formula, space group, method, theoretical electronic band gap [eV]
SrNiPdO4 (strontium nickel palladium oxide), Imma, HSE06, 1.7